{"formula": "iron vanadate", "sg": "P21/c", "xc": "r²SCAN+U", "shear modulus [GPa]": 24, "Young's modulus [GPa]": 62}
{"formula": "Sr12(O2)13", "sg": "P-1", "xc": "r²SCAN", "formation energy [eV per atom]": -1.96}
{"formula": "cesium nickel chloride", "sg": "P63/mmc", "xc": "PBE", "density [g/cm³]": 3.52, "energy above competing phases [meV/atom]": -41, "cohesive energy [eV/atom]": 3.21}
{"formula": "CuBr", "sg": "R3m", "xc": "rev-vdW-DF2", "density [g/cm³]": 5.35, "energy above competing phases [meV/atom]": 105, "measured": "CuBr (γ, F-43m): density = 5.137 g/cm³ (289 K, pycnometry)"}